First-principles data

formula & space group & system & method & remark & calculated bandgap [eV] \\
\hline
Hf$_5$N$_4$(001) & I4/m & 9.1 Å film & HSEsol & - & 0.00 \\
rock-salt CrN(001) & Fm$\bar{3}$m & 6.1 Å film & HSE12 & not the ground state & 0.00 \\
Cd$_2$Te$_3$Zn & Cc & - & hybrid DFT (HSE06) & - & 1.68 \\
Hf3RhPd2Al3 & P-62m & (10-10) surface, 18.6 Å film & hybrid DFT (HSE06) & - & 0.00 \\
BaFeP$_2$Rh(100) & I$\bar{4}$m2 & 5.8 Å film & PBEsol+DMFT & - & 0.00 \\
AuC$_2$SiV$_4$(11$\bar{2}$0) & P$\bar{6}$m2 & 5.8 Å film & hybrid DFT (HSE06) & - & 0.00 \\
FeKMo$_2$O$_8$(10$\bar{1}$0) & P$\bar{3}$m1 & 14.8 Å film & hybrid DFT (HSE06) & doubtful: two programs disagree under PBEsol & 2.33 \\
tetragonal scheelite LuNbO$_4$(001) & - & 10.7 Å film & DFT-PBEsol & - & 3.59 \\